Computed values

Calculations on Cu3AuIn8 in Pm-3m with WC (remark: doubtful: it includes the strain energy of another functional's geometry) yield an E<sub>mix</sub> (ref. AuIn<sub>2</sub> and CuIn<sub>2</sub>, both Fm-3m) of 0.192 meV/atom.